Computed values

PBEsol run on Ir2RhGa6 in #164, neutral Ir vacancy (VIr), 36-atom cell, chemical potentials of the pure elements finished: E_form = 1.2 eV
r2SCAN run on BaMnRhAsP in #20 finished: density of states within about 0.4 eV of the Fermi energy = 0.587 states/eV per atom
HSEsol run on TaSe2, Nb substituting for Ta in a sheet, 1 in 12 (remark: doubtful: a reported test of magnetic order or of stability may not show what is said of it) finished: calculated HOMO-LUMO energy gap ΔEHL = 0.088 eV
MS-PBEl run on TiAu8 in #139 (remark: doubtful: it includes the strain energy of another functional's geometry) finished: ΔHf = -0.1 eV atom⁻¹
TPSS run on Ca2Pd3Pt3Al4 in Cmmm (remark: doubtful) finished: density of states within about 0.4 eV of the Fermi energy = 0.271 states/eV per atom
HSE06 run on BaHfAs2 in C2/m finished: calculated energy band gap = 0.0 eV
PBEsol run on Y2Pd3RhGe4 in C222, Co substituting for Pd (4-fold site), 1 in 9 (remark: doubtful: it relaxed to a cell whose proportions differ from the given one's by over 8%) finished: density of states within about 0.4 eV of the Fermi energy = 0.490 states/eV per atom
GLLB-SC run on Ba2GeSe4 in #11 finished: calculated widest DOS gap near the Fermi level EF = 2.742 eV, calculated HOMO-LUMO energy gap ΔEHL = 2.742 eV
TM run on Zr4AsSe2S3 in #12 finished: density of states within about 0.4 eV of the Fermi energy = 0.420 states/eV per atom
r2SCAN run on MgCd2Hg4Te7 in #1 finished: a = 4.642 Å, b-axis lattice constant = 10.34 Å, cell parameter along the c axis = 11.35 Å
r2SCAN run on K2Pb2O3 in #199, F on the O site (FO), 1 out of 12 finished: a = 8.448 Å, mean dopant–neighbour distance over the 2 closest atoms = 2.538 Å, relative change in volume per atom = -0.080 %
MS-PBEl run on PtAg in #166, (10-11) slab, 4.8 Å thick layer finished: density of states within about 0.2 eV of the Fermi energy = 0.950 states/eV per atom
r2SCAN run on TiRuIrAl in F-43m, (110) surface, 6.4 Å film finished: surface energy σ = 2.8 J m⁻²
r2SCAN run on MgCdHf2Bi2 in #63 finished: mean atomic volume = 24 Å3/atom
LDA run on Mg5Au3 in I4/mcm, (101) surface, 11.9 Å film finished: density of states within about 0.2 eV of the Fermi energy = 0.357 states/eV per atom
SevenNet-0 (machine-learned potential) run on Zn3S2Te in #160, neutral O interstitial (O_i), 24-atom cell, chemical potentials of the pure elements finished: E_form = -0.1 eV
r2SCAN run on RhCu2Al3 in #164, neutral Al antisite on the Rh site (AlRh), 36-atom host supercell finished: density of states within about 0.4 eV of the Fermi energy = 0.241 states/eV per atom
LDA run on Ni3Sn2Sb in #63, (100) slab, 17.7 Å thick layer finished: work function φ = 4.7 eV
HSE06 run on Ca5Ir3S9O3 in #189 (remark: doubtful) finished: mean atomic volume = 20 Å3/atom
HSE06 run on Na2RaSnSe4 in #121 finished: calculated energy band gap = 2.8 eV
AM05 run on Ba2LaRuO6 in #148, Ti on the La site (TiLa), 1 out of 4 (remark: not the ground state; doubtful: it includes the strain energy of another functional's geometry) finished: energy of substitution = 0.2 eV
PBEsol run on B6C in #166, Ga on the C site (GaC), 1 out of 8 finished: energy of substitution = 0.4 eV
PET-OMAD-S (machine-learned potential) run on SrIr2Ge2 in #139, (100) slab, 4.2 Å thick layer finished: surface energy σ = 1.4 J m⁻²
r2SCAN run on InTeS2 in R-3m, (11-20) surface, 3.8 Å film finished: surface energy σ = 0.2 J m⁻²
MACE-MPA-0 (machine-learned potential) run on Ca2Ru3O8 in #12 finished: ΔHf = -1.8 eV atom⁻¹
r2SCAN+rVV10 run on Zr3Se2Te4 in P-3m1 finished: density of states within about 0.4 eV of the Fermi energy = 0.248 states/eV per atom
r2SCAN run on MgRh3In2 in #65, (010) slab, 13.4 Å thick layer finished: density of states within about 0.2 eV of the Fermi energy = 0.415 states/eV per atom
r2SCAN run on MgMoF5 in C2/c, Sc substituting for Mg, 1 in 4 (remark: not the ground state) finished: a = 8.656 Å, b-axis lattice constant = 6.538 Å, cell parameter along the c axis = 7.295 Å, mean dopant–neighbour distance over the 5 closest atoms = 2.011 Å, relative change in volume per atom = 0.573 %
LDA run on BaIr2BAs in #107, (100) slab, 7.9 Å thick layer finished: work function φ = 4.1 eV
BEEF-vdW run on Ga3AlPSb3 in #156 finished: density of states within about 0.2 eV of the Fermi energy = 0.023 states/eV per atom
PBEsol run on Ca3Cu7Zn2 in #12, neutral Cu vacancy (VCu) (7-fold site), 36-atom cell, chemical potentials of the pure elements finished: E_form = 1.0 eV
HISS run on Cd4Hg2Se5Te in Cm finished: calculated widest DOS gap near the Fermi level EF = 1.074 eV, calculated HOMO-LUMO energy gap ΔEHL = 1.074 eV